Simulation summary

With HISS, we obtain for oxygen interstitial close to the amorphous ZrO$_{2}$/amorphous Al$_{2}$O$_{3}$ interface (4.3 Å into the amorphous ZrO2 from interface 1, bonded to 1 O + 2 Zr at charge +2, bonded to 3 Zr at charge -2) (remark: one site in one model; a metastable level in HSE06; the same calculation in HSE06 missed its lab check) a (0/-1) charge transition level above the VBM of amorphous ZrO$_{2}$ of 3.20 eV.